Within hybrid DFT (HSE06), a (0001) slab of Fe$_3$Ni (space group R-3m) (4.0-Å-thick slab) is found to have a density of states within about 0.2 eV of the Fermi energy of 0.301 states/eV per atom, a spin polarization around the Fermi energy of -28.24 % and a maximum local spin moment of 3.190 μ_B.

Y$_3$GeTe$_2$ (space group P-3m1) was studied in PET-OMAD-S (machine-learned potential), where its lowest optical-branch frequency at the BZ center (negative for an imaginary mode) equals 80.44 cm⁻¹.

Si substituting for As (site 1 of 4) in Ga2AlAs2Sb (space group P3m1) (1 in 12) was studied in r2SCAN+SOC, where its energy of substitution equals 1.39 eV.

Ca substituting for Mg (Ca$_{\mathrm{Mg}}$) (next to 4 Pt and 4 Rh) in Mg$_3$RhPt$_2$ (space group P-3m1) (on 1 of 24 sublattice sites) was studied in DFT (PBEsol), where its density of states within about 0.4 eV of the Fermi energy equals 0.251 states/eV per atom.

Within DFT (r2SCAN), a (110) slab of HfAu$_2$Zn (space group Fm-3m) (9.2-Å-thick slab) is found to have a specific surface energy of 1.40 J m⁻².

Within DFT (PBEsol), the (10-10) surface of NiCuSb2 (space group P-3m1) (14.0 Å film) is found to have a density of states within about 0.2 eV of the Fermi energy of 0.400 states/eV per atom.

Within hybrid DFT (HSE06), a (110) slab of Co$_3$Cu (space group P4/mmm) (5.2-Å-thick slab) (remark: doubtful: it includes the strain energy of another functional's geometry) is found to have a specific surface energy of 1.60 J m⁻².

Within DFT (PBEsol), Sn substituting for Al (Sn$_{\mathrm{Al}}$) (11-fold site) in Pt$_2$Al$_3$ (space group P-3m1) (on 1 of 27 sublattice sites) is found to have a density of states within about 0.4 eV of the Fermi energy of 0.183 states/eV per atom.